DFT results

Compound; System; Theory; Remark; Result
F-terminated Ge(110) with one F per top-layer Ge atom; "etch step F(g) → F (on the site's own Ge), with the surface's Ge-Ge (the named bond) parted (the first reaction of F• near the Ge-Ge chain bond of (*Ge)(*GeF)GeF2; once the site has reacted with 1 F2), 1.36 nm² cell"; HSE06-D3(BJ)//r2SCAN+rVV10 with a ωB97M-V cluster correction; not checked against measurements; reaction energy ΔEr from the isolated reactants to the product -3.22 eV
amorphous Si₂N₂O surface with 1.7 NH₂/nm², 3.4 OH/nm² and 3.4 NH/nm²; etch step (*NH)2(*O)SiF + HCl(g) → (*NH)(*O)SiClF + *NH2 (HCl breaking the Si-N back bond), at the Si that starts bonded to F at 1.59, O at 1.64, N at 1.69 and N at 1.71 Å, whose 1.71 Å bond breaks, 1.18 nm² cell; rev-vdW-DF2//r2SCAN+rVV10; "not checked against measurements; its edge-sharing tetrahedra may be unusually reactive; one patch of a glass that a learned potential made; one site of one small amorphous model; the surface is metastable, as it has a lower form"; energy of the product state with respect to the non-interacting reactants -0.61 eV
reaction RhCp(CO)* → Rh(CO)* + (Cp)* on Rh(100); -; optB88-vdW//rev-vdW-DF2; "this method puts whole depositions too far uphill; a ligand is bound by another atom than usual; an adsorbate's ring lies on the surface, and has nearly left its metal"; ΔE of reaction with adsorbates at infinite separation -0.32 eV
Al(CH₃)₃* → Al(CH₃)₂* + CH₃* step on a mixed Al/Sc-terminated Al₃Sc(111) slab carrying 8.6 co-adsorbed CH₃ per nm² beforehand; 1.16 nm² cell; r2SCAN+rVV10//rev-vdW-DF2; this method puts whole depositions too far uphill; ΔE of reaction with adsorbates at infinite separation 1.04 eV
InGaZnO₄ with an amorphous structure; reaction Ga-O + HCl → Ga-Cl + H-O of one molecule with one Ga-O bond, lowest found in a search over such bonds; PBE0-D3(BJ) on r2SCAN+rVV10 geometries; "the same calculation in r2SCAN+rVV10 missed its lab check on reaction energies; a learned potential made the glass; the search is unsure in glasses with a metal; includes a lasting rearrangement of the glass"; reaction energy relative to the gas-phase molecule and the pristine glass (negative = exothermic) -0.65 eV
hydrogenated amorphous carbon (a-C:H, 36 at.% H, C₉₆H₅₄ cell); reaction C=C + HBr → C(Br)-CH of one molecule with one C=C bond, at one 1.37 Å bond picked for a low product, with the attacked C bonded to 1 H and 2 C, and the double bond's other C to 3 C at angles of 108° and 127° to the bond; r2SCAN on r2SCAN+rVV10 geometries; "the same calculation in r2SCAN+rVV10 missed its lab check on reaction energies; the glass is a bond-switching model"; reaction energy relative to the gas-phase molecule and the pristine glass (negative = exothermic) -1.44 eV
CH₂NH₂(ads) → CHNH₂(ads) + H(ads) on Al-terminated NiAl(100); -; r2SCAN+rVV10//rev-vdW-DF2; not checked against measurements; ΔE of reaction with adsorbates at infinite separation 0.27 eV
the reaction AlH3Cl* → AlH3* + Cl* on Al/Cu-terminated η2-CuAl(001) (axes b < c < a); -; rev-vdW-DF2; this method puts whole depositions too far uphill; ΔE of reaction with adsorbates at infinite separation 0.15 eV
surface dissociation step CO(ad) → C(ad) + O(ad) on CoAl(110), Al/Co termination; -; r2SCAN+rVV10//rev-vdW-DF2; "not checked against measurements; the slab's lower magnetic state isn't used"; ΔE of reaction with adsorbates at infinite separation 0.12 eV
reaction CH₃* → CH₂* + H* on Al/Ir-terminated IrAl(110) with 7.8 CH₃ per nm² preadsorbed; 1.02 nm² cell; RPBE//rev-vdW-DF2; not checked against measurements; ΔE of reaction with adsorbates at infinite separation -0.20 eV
bare InP (001) slab with a mixed-dimer 2×4 reconstruction; "reaction Si2H6(g) → SiH3* + SiH3* (dissociative adsorption; SiH3 goes to the P atom and SiH3 to the In atom) at the two atoms of one dimer (bare In and bare P), 2.77 nm² cell"; HSE06-D3(BJ)//r2SCAN+rVV10; "not checked against measurements; the path's product lies well above the lowest"; overall reaction energy, from the separated reactants to the product -0.20 eV
the reaction Ru(tmm)* → Ru(CH2C(CH)CH2)* + H* on Al/Ru-terminated RuAl(110); tmm: trimethylenemethane; r2SCAN+rVV10//rev-vdW-DF2; "this method puts whole depositions too far uphill; the slab's lower magnetic state isn't used"; ΔE of reaction with adsorbates at infinite separation -0.26 eV